First-principles data

Formula; Symmetry; Method; Remark; Formation energy per atom [eV/atom]
CaScZnGa; F-43m; TPSS; -; -0.36
SnSTe; P63mc; r2SCAN+rVV10; -; -0.28
Cr2MoRu; R-3m; WC; doubtful: it includes the strain energy of another functional's geometry; 0.18
Pb2Ge3; Imma; DFT (PBEsol); -; 0.25
Sc3NiGa2Al3; P-62m; PET-OMat-S (machine-learned potential); -; -0.67
SrMgCuZn; R3m; HSE06 hybrid DFT; -; -0.12
InAlGa3PAs4; Cm; PET-OMAD-S (machine-learned potential); -; -0.32
SrCaNCl; P-6m2; DFT (PBEsol); -; -1.58
LiBaAlBi2; I-4m2; r2SCAN meta-GGA; -; -0.69
Al3Y2GaN6; P-6m2; DFT (PBEsol); -; -1.00
YAuAl2; Cmcm; SCAN+rVV10; doubtful: it includes the strain energy of another functional's geometry; -0.91
K4OBrI; I4mm; DFT (PBEsol); -; -1.47
Ca4NPTe; Cmcm; DFT (PBEsol); -; -1.27
Sr5CaMg2Ag4; I4/mmm; rev-vdW-DF2; -; -0.20
Sc3PdGa5; P-62m; DFT-LDA; -; -0.80
Mg4RhZn; P4/mmm; SevenNet-l3i5 (machine-learned potential); -; -0.24